Simulation summary

With r2SCAN meta-GGA, we obtain for monoclinic Hg2Zn2Se3Te [C2] a directionally averaged hole effective mass (harmonic mean) of 0.108 m_e, a Voigt–Reuss–Hill shear modulus of 20.15 GPa, a Young's modulus E in the Hill approximation of 53.70 GPa, a Poisson's ratio from the Hill-averaged bulk and shear moduli of 0.333 and a longitudinal acoustic velocity (polycrystalline average) of 3.430 km s⁻¹. With GGA-PBEsol, we obtain for monoclinic AgAuSnO2 [C2/c] a directionally averaged hole effective mass (harmonic mean) of 0.396 m_e, a Voigt–Reuss–Hill shear modulus of 17.89 GPa, a Young's modulus E in the Hill approximation of 49.14 GPa, a highest Γ-point phonon frequency of the simulation cell of 539.3 cm^-1, a Poisson's ratio from the Hill-averaged bulk and shear moduli of 0.373 and a longitudinal acoustic velocity (polycrystalline average) of 3.086 km s⁻¹. With r²SCAN+D3(BJ), we obtain for In2Sb2Te3Se3 [Pm] (remark: doubtful) a directionally averaged hole effective mass (harmonic mean) of 0.445 m_e. With r²SCAN+D3(BJ), we obtain for AgAuS [P21/m] a directionally averaged hole effective mass (harmonic mean) of 0.199 m_e. With r²SCAN+D3(BJ)-ATM, we obtain for rhombohedral MgIn2GeO6 [R3] a directionally averaged hole effective mass (harmonic mean) of 1.958 m_e. Calculations on Ca3Mg2Cu2As4 [P-3m1] with GGA-PBEsol (remark: doubtful: the gap is so narrow that the bands may be inverted) yield a directionally averaged hole effective mass (harmonic mean) of 0.122 m_e. With DFT-LDA, we obtain for monoclinic MgBe3O4 [Cm] (remark: doubtful) a directionally averaged hole effective mass (harmonic mean) of 1.660 m_e. With r2SCAN meta-GGA, we obtain for tetragonal MgGeN2 [I-42d] a directionally averaged hole effective mass (harmonic mean) of 0.590 m_e. Calculations on MgHgZn2TeSe3 [Cm] with GGA-PBEsol yield a directionally averaged hole effective mass (harmonic mean) of 0.196 m_e, a Voigt–Reuss–Hill shear modulus of 19.18 GPa, a Young's modulus E in the Hill approximation of 51.30 GPa, a highest Γ-point phonon frequency of the simulation cell of 295.6 cm^-1, an alloy formation enthalpy from the I-42m parent compounds MgHgZn2Se4 and MgHgZn2Te4 of 8.698 meV per atom and a Poisson's ratio from the Hill-averaged bulk and shear moduli of 0.337. With HLE17, we obtain for BaSr2CaO4 [P4/mmm] (remark: doubtful) a directionally averaged hole effective mass (harmonic mean) of 1.028 m_e. Calculations on monoclinic ScInAl2N4 [C2/m] with DFT-LDA (remark: doubtful) yield a directionally averaged hole effective mass (harmonic mean) of 0.531 m_e. With r2SCAN meta-GGA, we obtain for orthorhombic Sc2Ga3AlN6 [Cmmm] a directionally averaged hole effective mass (harmonic mean) of 0.408 m_e. Calculations on trigonal PbZnSSe [P3m1] with GGA-PBEsol yield a directionally averaged hole effective mass (harmonic mean) of 0.799 m_e, a Voigt–Reuss–Hill shear modulus of 22.57 GPa, a Young's modulus E in the Hill approximation of 59.47 GPa, a second-order elastic constant C11 of 89.97 GPa and a second-order elastic constant C12 of 34.72 GPa. With GGA-PBEsol, we obtain for trigonal CsTlZrF6 [P312] (remark: doubtful) a directionally averaged hole effective mass (harmonic mean) of 5.749 m_e. Calculations on Gd6TeO12 [R-3] with r2SCAN meta-GGA yield a directionally averaged hole effective mass (harmonic mean) of 1.940 m_e, a Voigt–Reuss–Hill shear modulus of 69.78 GPa, a Young's modulus E in the Hill approximation of 181.0 GPa, a second-order elastic constant C11 of 240.0 GPa, a second-order elastic constant C12 of 115.2 GPa and a second-order elastic constant C13 of 94.03 GPa. Calculations on rhombohedral KMg4Sb3 [R-3m] with AK13 yield a directionally averaged hole effective mass (harmonic mean) of 0.464 m_e. With GGA-PBEsol, we obtain for hexagonal Mg2ZnBN3 [P6_3/mmc] a directionally averaged hole effective mass (harmonic mean) of 0.438 m_e. With GGA-PBEsol, we obtain for tetragonal AgZn2InSe4 [I-42m] a directionally averaged hole effective mass (harmonic mean) of 0.127 m_e, a Voigt–Reuss–Hill shear modulus of 20.41 GPa, a Young's modulus E in the Hill approximation of 54.94 GPa, a second-order elastic constant C11 of 75.17 GPa and a second-order elastic constant C12 of 50.40 GPa. With r2SCAN meta-GGA, we obtain for K3Ag2AuF6 [C2/m] (remark: doubtful) a directionally averaged hole effective mass (harmonic mean) of 6.836 m_e. Calculations on orthorhombic Sn2GeSiO8 [Cmmm] with DFT-LDA yield a directionally averaged hole effective mass (harmonic mean) of 1.321 m_e. Calculations on monoclinic TlCdFBr2 [P2_1/m] with r²SCAN+rVV10 (remark: doubtful) yield a directionally averaged hole effective mass (harmonic mean) of 1.331 m_e. With r²SCAN+D3(BJ), we obtain for In2Ga2S3Se [P3m1] a directionally averaged hole effective mass (harmonic mean) of 0.512 m_e. Calculations on Cs2AuF [R-3m] with GGA-PBEsol yield a directionally averaged hole effective mass (harmonic mean) of 2.516 m_e, a Voigt–Reuss–Hill shear modulus of 6.25 GPa, a Young's modulus E in the Hill approximation of 16.61 GPa, a second-order elastic constant C11 of 20.98 GPa and a second-order elastic constant C12 of 11.28 GPa. With r2SCAN meta-GGA, we obtain for tetragonal LiSr2NS [P4/mmm] a directionally averaged hole effective mass (harmonic mean) of 0.749 m_e and a median optical excitation energy of 5.390 eV. Calculations on rhombohedral TaSe2H [R3m] with DFT-LDA yield a directionally averaged hole effective mass (harmonic mean) of 1.286 m_e, a Voigt–Reuss–Hill shear modulus of 37.60 GPa, a Young's modulus E in the Hill approximation of 92.17 GPa, a second-order elastic constant C11 of 223.2 GPa and a second-order elastic constant C12 of 61.27 GPa. With GGA-PBEsol, we obtain for triclinic La2Au2S5O [P1] a directionally averaged hole effective mass (harmonic mean) of 1.488 m_e, a Voigt–Reuss–Hill shear modulus of 17.34 GPa, a Young's modulus E in the Hill approximation of 47.63 GPa, a highest Γ-point phonon frequency of the simulation cell of 408.2 cm^-1, an alloy formation enthalpy from the P21/m parent compounds LaAuO3 and LaAuS3 of 23.62 meV per atom and a Poisson's ratio from the Hill-averaged bulk and shear moduli of 0.373. With r²SCAN-L, we obtain for AlB3P2As2 [Cmm2] a directionally averaged hole effective mass (harmonic mean) of 0.276 m_e. With GAM, we obtain for monoclinic LiYBr4 [C2/m] (remark: doubtful) a directionally averaged hole effective mass (harmonic mean) of 2.020 m_e. Calculations on triclinic K3LuBrCl5 [P1] with HISS (remark: doubtful) yield a directionally averaged hole effective mass (harmonic mean) of 3.948 m_e. Calculations on TiMnSn2O8 [Immm] with MS-B86bl yield a directionally averaged hole effective mass (harmonic mean) of 1.592 m_e and a largest atomic spin magnetic moment of 2.775 μ_B. With GGA-PBEsol, we obtain for monoclinic SrCaAg4S4 [C2/m] a directionally averaged hole effective mass (harmonic mean) of 0.336 m_e, a Voigt–Reuss–Hill shear modulus of 28.50 GPa, a Young's modulus E in the Hill approximation of 75.03 GPa, a Poisson's ratio from the Hill-averaged bulk and shear moduli of 0.316 and a longitudinal acoustic velocity (polycrystalline average) of 4.370 km s⁻¹. With r2SCAN meta-GGA, we obtain for GaAl2BSb4 [Pm] a directionally averaged hole effective mass (harmonic mean) of 0.138 m_e, a highest Γ-point phonon frequency of the simulation cell of 518.5 cm^-1 and an alloy formation enthalpy from the Pmm2 parent compounds GaAl3Sb4 and GaB3Sb4 of 61.59 meV per atom.